DFT results

Na2TaWO6 (space group R-3) / DFT-r2SCAN / E_form -2.57 eV atom⁻¹
RbAuZn (space group P-3m1) / DFT-r2SCAN / magnetic moment per atom 0.00 μ_B/atom